First-principles data

formula & case & method & remark & result \\
\hline
amorphous InGaZnO4 (cooled at 3 K/ps) & O atom (bonded to 1 In and 2 Ga; 2.68 Å from the defect) at interstitial H (charge -1; as a hydroxyl; nearest metals Ga at 2.5 Å, Zn at 2.5 Å, In at 2.6 Å, In at 2.6 Å and Zn at 3.3 Å) & HSE06 on r2SCAN geometries & such values missed their lab check; a learned potential made the glass; it may ionize in a larger cell; metals trap two of the electrons, and in HSE06 such forms are almost never as stable as charge +1 & ¹⁷O C_Q 5.86 MHz \\
clean (0001) surface of ruthenium & reaction C5H14NSi* + NH3 → SiMe3(NMe2) + NH2* at a full inhibitor layer of (dimethylamino)trimethylsilane (bound by SiMe3(NMe2) → SiC5H14N* + ½ H2; 1.9 per nm²), supercell area of 1.57 nm² & r2SCAN+rVV10 & - & d$_{TS}$(H–C) of the bond formed in the reaction 1.34 Å; N–H separation at the saddle point for the bond that breaks 1.37 Å; C-Ru interatomic distance at the TS geometry (min. of 3 bonds broken in the reaction) 2.42 Å; longest carbon–ruthenium distance in the transition state among the 3 such bonds broken in the reaction 3.36 Å; N–Ru separation at the saddle point for the bond that breaks 2.39 Å; TS imaginary frequency (lower bound) 1372 cm-1 \\